{"compound": "Zr2WRe3", "space_group": "R-3", "method": "r²SCAN", "bulk modulus B [GPa]": 255}
{"compound": "barium cuprate", "space_group": "P42/mmc", "method": "r2SCAN+U", "bulk modulus B [GPa]": 113, "experimental value": "BaCuO2 (Im-3m): bulk modulus 114 GPa"}
{"compound": "Ti2W2C3N", "space_group": "P63/mmc", "method": "r²SCAN", "bulk modulus B [GPa]": 339}
{"compound": "K3GeTe3", "space_group": "C2/c", "method": "r2SCAN+rVV10", "bulk modulus B [GPa]": 13}
{"compound": "VPt4Ag3", "space_group": "R-3m", "method": "r²SCAN", "bulk modulus B [GPa]": 175}
{"compound": "KGaAl4O2N4", "space_group": "I-4m2", "method": "r2SCAN+rVV10", "bulk modulus B [GPa]": 145}
{"compound": "CuAl2PN4", "space_group": "Pmn21", "method": "r²SCAN", "bulk modulus B [GPa]": 215}
{"compound": "CaHf2Ti2N5", "space_group": "C2/m", "method": "r²SCAN", "bulk modulus B [GPa]": 230}